Calculated properties

PBE0-D3(BJ) gives gaseous [ZnEt2]2 a dipole moment of 0.22 D, a HOMO energy of -6.61 eV, a calculated HOMO-LUMO gap of 6.06 eV, a zero-point energy of 678.7 kJ/mol, a standard entropy at 298 K of 575 J/(mol K) and a harmonic wavenumber of the strongest infrared band of 3021 cm-1.
a collision-limit estimate on r²SCAN-D4//PBE0-D3(BJ) gives the gas-phase reaction GeH3(nPr) → GeH3 + nPr (remark: not checked against measurements) a log10 of an upper bound on the high-pressure rate constant in s⁻¹ (200 °C) of -12.5, a log10 of an upper bound on the high-pressure rate constant in s⁻¹ (300 °C) of -7.0 and a log10 of an upper bound on the high-pressure rate constant in s⁻¹ (400 °C) of -3.1.